DFT results

BiSbSe₃ in No. 12
functional: PET-OMat-S+D3(BJ) (machine-learned potential)
lowest ω_opt(Γ) (< 0 if imaginary): 45.57 1/cm

BiSb₃Si₄O₁₄ in No. 166
functional: MACE-MPA-0+D3(BJ) (machine-learned potential)
lowest ω_opt(Γ) (< 0 if imaginary): -194.7 1/cm

Al₂AsSb in No. 115, +2% biaxial (001) strain at constant perpendicular cell length
functional: MACE-MPA-0 (machine-learned potential)
lowest ω_opt(Γ) (< 0 if imaginary): 83.75 1/cm

AsInS₂Te in No. 44
functional: DFT-PBE
lowest ω_opt(Γ) (< 0 if imaginary): -155.4 1/cm